With r2SCAN+rVV10, we obtain for the monoclinic zirconia(11-1)/HgCdTe2(001) [zincblende (100)] interface an interfacial work of separation of 0.35 J/m², a shortest interfacial contact distance of 2.49 Å and an interface dipole Δ of -0.07 eV.

Calculations on an a-Hf0.6Tb0.4O1.8 gate dielectric on monolayer tungsten diselenide with r2SCAN with hybrid band edges (remark: a learned potential made the glass; this method failed its lab check; 4f levels left out) yield a conduction band discontinuity (insulator minus the semiconductor) of 2.242 eV and a valence band discontinuity (barrier for holes from the semiconductor into the insulator) of 2.011 eV.

Calculations on the ditungsten carbide (101)/silver aluminum telluride (101) interface with r2SCAN+rVV10 (remark: this method failed a lab check: work of separation) yield an interfacial work of separation of 2.12 J/m².

Calculations on largely disordered Ag3Tl on amorphous HfO2 with r2SCAN with HSE06 band edges (remark: a learned potential made the glass; doubtful) yield a p-SBH of 3.928 eV.